DFT results

Formula; Space group; Case; Theory; Workfunction [eV]
ThRhSi₃; I4mm; (100) surface; r2SCAN meta-GGA; 3.93